Calculated properties

At the r²SCAN+rVV10 level, the reaction Hf(OtBu)4 → Hf(OtBu)3* + OtBu* (Hf(OtBu)4 = tetrakis(tert-butoxo)hafnium) on amorphous HfO2 with 6.7×10¹⁴ OH/cm² (2.39 nm² supercell) (remark: not checked against measurements; one patch of a glass that a learned potential made) shows an E(adsorbed products) − E(separated reactants), with the surface annealed of -1.97 eV.
At the HSE06 on r²SCAN geometries level, a Ga atom (neighbours O at 1.82, 1.83 and 1.83 Å; H at 1.66 Å; nearest metal Ga at 2.84 Å; 1.66 Å from the defect) at an O vacancy holding one H (charge 0; as H on metal; the missing O was bonded to 1 Ga and 2 Zn; nearest metals Zn at 1.9 Å, Ga at 1.9 Å, Zn at 2.2 Å, Ga at 2.8 Å and Zn at 2.9 Å) in amorphous InGaZnO4 (remark: a learned potential made the glass; the structure isn't a minimum in HSE06; this form is never the stable one in HSE06) shows a s-orbital spin population in the atom's PAW sphere of 0.011 electrons, a spin-up minus spin-down p occupancy of the atom's PAW sphere of 0.019 electrons and a spin-up minus spin-down d occupation in the atom's PAW sphere of 0.003 electrons.
According to RPBE//rev-vdW-DF2, the reaction cyclo[C(C(C)(CH3))CCHC(CH3)(O)CHCH]* + O* → cyclo[C(C(C)(CH2))CCHC(CH3)(O)CHCH]* + OH* on Ru(10-11) (remark: not checked against measurements) has a ΔE_r (each adsorbed species calculated separately) of 0.65 eV.
At the r²SCAN+rVV10 level, the band of the rock of CH3 bonded to C (mixed with the C-C stretch of CH2 bonded to C and Si; the lower in wavenumber of 2 such; one mode per cell) at the reacting site after the step O-H* + Si(nPr)Cl3 → O-Si(nPr)Cl2* + HCl on a-SiO2 surface at a coverage of 4.1 OH/nm² (cell area 1.5 nm²) (remark: one small patch, and a learned potential made the glass; the product may have lower forms) shows a band composition (share of the assigned motion) of 20 %.
According to LDA on rescaled PBEsol geometries, the surface step with line direction [1-10] on the (110) plane of molybdenum (Im-3m, #229) (unreconstructed, monatomic step, from vicinal (3 3 -2), terrace width 4.7 Å) (remark: the same calculation in r2SCAN+rVV10 missed its lab check) has a step energy per repeat unit along the edge of 779 meV and a formation energy per unit length of step edge of 177.0 meV/Å.